* a-Co$_{0.55}$B$_{0.3}$W$_{0.15}$: r2SCAN meta-GGA (remark: a learned potential made the glass; this method failed its lab check) vibrational thermal conductivity at 300 K 0.67 W/m·K
* a-Fe$_{0.67}$B$_{0.19}$Nb$_{0.07}$Ti$_{0.07}$: r2SCAN meta-GGA (remark: a learned potential made the glass; this method failed its lab check) vibrational thermal conductivity at 300 K 0.83 W/m·K